Calculated properties

[r2SCAN+rVV10] tetragonal Cu1 Dy1 O1 Se1 [#129], (102) surface (remark: 4f levels left out): ionization potential = 4.03 eV
[r2SCAN] orthorhombic Co2 Ge2 Ni1 [#51]: current spin polarization P (majority minus minority) = 4 %, min. plasma freq. over all directions = 2.50 eV, ωp (maximum over directions) = 6.14 eV, product of bulk resistivity and electron mean free path = 12.7 10⁻¹⁶ Ω m², minimum ρλ over the transport axes = 6.1 10⁻¹⁶ Ω m², product of bulk resistivity and mean free path along the least favourable axis = 28.9 10⁻¹⁶ Ω m²
[Boltzmann equation in r2SCAN+rVV10] LiVCl4 [P2/c], temperature: 300 (remark: without scattering by spins): mean phonon thermal conductivity κph at room temperature calculated using r2SCAN with van der Waals corrections = 2.64 W/m·K, lowest directional κL at room temperature (r2SCAN, phonon BTE) = 0.91 W/m·K, lattice thermal conductivity anisotropy ratio κ_max/κ_min at room temperature (BTE, r2SCAN) = 4.78
[HSE06] Mg4CdS5 [I-4m2]: computed band gap Eg = 3.74 eV
[r2SCAN] orthorhombic Hf1 Sb1 [#63]: width of the hyperbolic energy window = 0.00 eV, chroma C* = 2, perceptual lightness L* = 75, color coordinate a* = 1, CIELAB yellow-blue coordinate b* = 2, minimum plasma frequency over polarization directions = 2.20 eV
[r2SCAN] monoclinic Cs4 Hf1 O4 [#14]: cell volume per atom = 26.5 Å3/atom
[r2SCAN+rVV10] rhombohedral Cu4 K1 Sb2 [#166], (0001) surface: electron work function = 1.59 eV
[r2SCAN] Pb2Y2O7 [Fd-3m]: bulk elastic modulus = 158 GPa